Calculated properties

Pt5GaSi (P4/mmm) / DFT-r2SCAN / resistivity times mean free path along worst axis 14.5 ×10⁻¹⁶ Ω m²
Al3Nb2 (Fdd2, No. 43) / DFT-r2SCAN / resistivity times mean free path along worst axis 21.2 ×10⁻¹⁶ Ω m²
Hf2ScZr4 (R-3m, No. 166) / DFT-r2SCAN / resistivity times mean free path along worst axis 28.0 ×10⁻¹⁶ Ω m²
AlGa4In (C2/m, No. 12) / DFT-r2SCAN / resistivity times mean free path along worst axis 12.0 ×10⁻¹⁶ Ω m²
CoFeSi2 (Cm, No. 8) / DFT-r2SCAN / resistivity times mean free path along worst axis 40.9 ×10⁻¹⁶ Ω m²
Hf3ZnIn2 (P4/mmm) / DFT-r2SCAN / resistivity times mean free path along worst axis 57.5 ×10⁻¹⁶ Ω m²
WFeRuIr (Pmmm) / DFT-r2SCAN / resistivity times mean free path along worst axis 15.7 ×10⁻¹⁶ Ω m²
Pd2Sb2SrZr (P-3m1, No. 164) / DFT-r2SCAN / resistivity times mean free path along worst axis 102 ×10⁻¹⁶ Ω m²